Simulation summary

## copper zinc silicon selenide (space group Pmn2<sub>1</sub>, no. 31), indium substituting for silicon, site fraction 1/4
PBEsol results
substitution energy: 0.11 eV

## Mg<sub>2</sub>Pd<sub>8</sub>Zn (space group Cmmm, no. 65), indium substituting for magnesium, site fraction 1/6
AM05 results
remark: doubtful: it includes the strain energy of another functional's geometry
substitution energy: 0.00 eV

## Ca<sub>4</sub>Bi<sub>2</sub>Sb (space group I-42d, no. 122), cadmium substituting for bismuth, site fraction 1/8
PET-OMAD-S (machine-learned potential) results
substitution energy: 0.96 eV

## GaAlBN<sub>3</sub> (space group P2<sub>1</sub>, no. 4), germanium substituting for boron, site fraction 1/6
r²SCAN results
substitution energy: 4.76 eV

## Sr<sub>2</sub>Zn<sub>2</sub>Sb<sub>2</sub>O (space group P6<sub>3</sub>/mmc, no. 194), indium substituting for zinc, site fraction 1/12
r²SCAN results
substitution energy: 1.31 eV

## Sr-hardystonite (distrontium zinc disilicate), magnesium substituting for zinc, site fraction 1/4
HSE06 results
substitution energy: -2.56 eV

## Zr<sub>2</sub>Ta<sub>2</sub>WC<sub>5</sub> (space group Cm, no. 8), aluminum substituting for zirconium (site 2 of 2), site fraction 1/6
r²SCAN results
substitution energy: 2.90 eV

## Ca<sub>2</sub>SbAt (space group R-3m, no. 166), sulfur substituting for astatine, site fraction 1/7
r²SCAN results
substitution energy: 0.40 eV

## LaAg<sub>3</sub>Al<sub>2</sub> (space group P6/mmm, no. 191), indium substituting for aluminum, site fraction 1/12
HSE06 results
remark: doubtful: it includes the strain energy of another functional's geometry
substitution energy: 0.20 eV

## MgNi<sub>4</sub>O<sub>8</sub> (space group R-3m, no. 166), selenium substituting for oxygen (3-fold site), site fraction 1/16
HSE06 results
remark: not the ground state; doubtful: it includes the strain energy of another functional's geometry
substitution energy: 1.19 eV

## Sr<sub>2</sub>Pd<sub>5</sub>Au<sub>5</sub> (space group Pmmm, no. 47), silver substituting for gold (12-fold site), site fraction 1/10
HSE06 results
substitution energy: 0.28 eV

## Fe<sub>5</sub>Al<sub>8</sub> (space group I-43m, no. 217), palladium substituting for aluminum (12-fold site), site fraction 1/16
r²SCAN results
substitution energy: -0.39 eV

## In<sub>5</sub>Al<sub>3</sub>As<sub>2</sub>Sb<sub>6</sub> (space group Pm, no. 6), selenium substituting for arsenic (next to 3 Al and 1 In), site fraction 1/4
PET-MAD-S 1.6 (machine-learned potential) results
substitution energy: -0.18 eV

## 1T-vanadium(IV) sulfide, carbon substituting for sulfur, site fraction 1/18
r²SCAN results
remark: doubtful: it includes the strain energy of another functional's geometry
substitution energy: 3.20 eV

## PtSbTe (space group P2<sub>1</sub>3, no. 198), bismuth substituting for platinum, site fraction 1/8
HSE06 results
substitution energy: 2.49 eV

## kesterite CZGeS (space group I-4, no. 82), sodium substituting for copper (site 1 of 2), site fraction 1/10
PBEsol results
substitution energy: -0.70 eV

## Pd<sub>2</sub>Cu<sub>3</sub> (space group C2/m, no. 12), gold substituting for palladium, site fraction 1/12
AM05 results
remark: doubtful: it includes the strain energy of another functional's geometry
substitution energy: 0.17 eV

## trichromium silicide (space group Pm-3n, no. 223), iridium substituting for chromium, site fraction 1/24
r2SCAN+rVV10 results
substitution energy: 0.36 eV

## Mo (space group Im-3m), Na substituting for Mo, 1 in 32
HSE06 results
remark: doubtful
substitution energy: 3.70 eV

## HfZr2SnSe8 (space group P-3m1), V substituting for Sn, 1 in 4
r2SCAN+D3(BJ) results
substitution energy: -0.43 eV

## Ga<sub>3</sub>Al<sub>4</sub>P<sub>6</sub>As (space group Cm, no. 8), silicon substituting for gallium (site 1 of 3), site fraction 1/9
LDA results
remark: doubtful: it includes the strain energy of another functional's geometry
substitution energy: 1.26 eV

## Ti<sub>6</sub>ZnBi (space group P-6m2, no. 187), lead substituting for bismuth, site fraction 1/6
PET-OMat-S (machine-learned potential) results
substitution energy: 0.11 eV

## Ba<sub>3</sub>SrNb<sub>2</sub>O<sub>9</sub> (space group P-3m1, no. 164), rubidium substituting for barium (12-fold site), site fraction 1/9
PBEsol results
substitution energy: 4.48 eV

## TaVO<sub>5</sub> (space group Pnma, no. 62), arsenic substituting for oxygen (site 1 of 4), site fraction 1/20
r²SCAN results
substitution energy: 6.73 eV